Computed values

LaCo$_{2}$As$_{2}$ (space group I4/mmm), (101) face, 11.4 Å thick
functional: DFT-PBE
density of states within about 0.2 eV of the Fermi energy: 0.667 states/eV per atom
spin polarization near the Fermi level: 10.86 %
largest single-site spin moment (m$_{max}$): 0.809 μ_B

Ga$_{2}$Al$_{2}$Sb$_{3}$As (space group R3m), (11$\bar{2}$0) face, 6.5 Å thick
functional: r2SCAN+D4
remark: doubtful: it includes the strain energy of another functional's geometry
specific surface energy: 0.7 J/m²

Pb$_{2}$ZnO$_{3}$ (space group P4mm), substitutional In on the Pb site (site 3 of 4), dopant: In, 25%
functional: SCAN
M$_{tot}$ per cell: 0.972 μ_B
largest single-site spin moment (m$_{max}$): 0.265 μ_B

SnSi4C5 (space group P3m1), neutral Cu interstitial, 30-atom cell, from the pure elements
functional: PET-OMat-S (machine-learned potential)
ΔE$_{f}$: 4.1 eV

ferroelectric LiTaO$_{3}$ (space group R3c), (11$\bar{2}$0) face, 5.1 Å thick
functional: DFT-PBEsol
CBM depth below vacuum: 2.5 eV

CuAg$_{3}$Cl$_{4}$ (space group P$\bar{4}$3m)
functional: DFT-PBE
atomic volume: 26 Å^3/atom

PtNiGeSi (space group P2$_{1}$/m)
functional: DFT-PBE
density of states within about 0.4 eV of the Fermi energy: 0.372 states/eV per atom

TiTaNb$_{2}$N$_{4}$ (space group P3m1), neutral vacancy on the N sublattice (next to 3 Ta and 3 Ti), biaxial ε$_{∥}$ = +1.5% on (0001), 32 atoms/cell
functional: DFT-PBEsol
mean outward displacement of first-shell atoms from the defect site: 0.012 angstrom
maximum host-atom displacement Δr$_{max}$: 0.086 angstrom